{"formula": "CaSrGe2TeS3", "sg": "Pm", "xc": "PET-OMat-S (machine-learned potential)", "remark": "without LO-TO splitting", "highest zone-center phonon frequency [cm-1]": 266}
{"formula": "TaTiCSi", "sg": "Pmm2", "case": "in the TiVCSi lattice", "xc": "vdW-DF2", "density of states within about 0.2 eV of the Fermi level [states/eV per atom]": 0.597}
{"formula": "CaCu4P2", "sg": "R-3m", "xc": "GGA-PBEsol", "bulk modulus [GPa]": 105}
{"formula": "Co2Ge2Si", "sg": "P-3m1", "xc": "r²SCAN", "volume [Å³/atom]": 12.8}
{"formula": "PtPdFr2O4", "sg": "Amm2", "xc": "PET-MAD-S 1.6 (machine-learned potential)", "highest zone-centre vibration of the computed cell [cm⁻¹]": 611.6, "energy of mixing from FrPtO2 and FrPdO2 in the Cmcm structure [meV/atom]": -13.03}
{"formula": "Sc6As3TeSe2", "sg": "C2/m", "xc": "SevenNet-0 (machine-learned potential)", "formation energy [eV/atom]": -1.47}
{"formula": "NaC2O2", "sg": "C2/m", "xc": "HSE06", "calculated band gap [eV]": 3.43}
{"formula": "Ge2SSe2Te", "sg": "P3m1", "xc": "HSE12s", "calculated band gap [eV]": 0.00}